Simulation summary

When an O atom (bonded to 3 In and 1 Zn at 1.98 to 2.27 Å) in InGaZnO4 (amorphous, low density, 5.53 g/cm³) (quenched structure 5, no defects) is calculated with LAK on r2SCAN geometries (remark: such values missed their lab check; a learned potential made the glass; the sign means little, as η is near 1), the quadrupole coupling C_Q of ¹⁷O is 1.85 MHz.